{"compound": "NaPbCuO4", "space_group": "Imma", "method": "r²SCAN shifted to the HSE06 gap", "refractive index along the a axis at 589 nm": 2.90, "real part of the refractive index for E ∥ b at 589 nm": 2.67, "refractive index at 589 nm for light polarized along c": 2.32}
{"compound": "Co4GaMn2Si", "space_group": "#166", "method": "r²SCAN", "absolute value of the nuclear quadrupole coupling constant of gallium [MHz]": 1.13, "position of the highest-frequency peak in the gallium NQR spectrum [MHz]": 0.567, "principal EFG component Vzz at the Si site [×10²¹ V/m²]": -0.41, "asymmetry parameter η of the Si EFG tensor": 0.00}